Q: What does r2SCAN on HSE06 geometries give for interstitial N (N$_\text{i}$) in c-BN (charge +1, spin 1, about D2d symmetry, nucleus: B with 4 N at 1.55 to 1.59 Å, 2.87 Å from the atom with the most spin, mean of 8 alike)?
A: The ¹¹B quadrupolar coupling constant C$_Q$ is -0.29 MHz and the integrated spin magnetization in the atom's Voronoi volume is 0.000 electrons.